First-principles data

GAM gives the (100) surface of CuIn2AsSe2 (I-4m2) (6.3 Å film) (remark: doubtful: it includes the strain energy of another functional's geometry) a surface energy σ of 0.4 J/m².
SevenNet-0 (machine-learned potential) predicts that the (010) surface plane of SrBiO2Br (P21/m) (10.6 Å film) has a surface energy σ of 0.4 J/m².